Crystal  Space group  Method  net spin moment [Bohr magnetons per atom]
Ca₂AuN  Cmcm  r²SCAN+rVV10  0.00
BaMg2Si2  I4/mmm  r²SCAN+rVV10  0.00
CuCo₃O₄  Cmce  r²SCAN+U  0.00
LiBiF₄  I4₁/a  r²SCAN+rVV10  0.00
BeO  Fm3̄m  hybrid DFT (HSE06)  0.00
YCd₂AuS₄  P3̄m1  r²SCAN+rVV10  0.00
Suzuki-type Na₆CdCl₈  -  DFT (r2SCAN)  0.00
CaRh6Si3B  P-6m2  DFT (r2SCAN)  0.00
CuSH  R3m  r²SCAN+rVV10  0.00
MgNb2B4  Immm  DFT (r2SCAN)  0.00
BiCdSe₂Cl  C2/m  r²SCAN+rVV10  0.00
VO(OH)₂  C2/c  r²SCAN+rVV10  0.00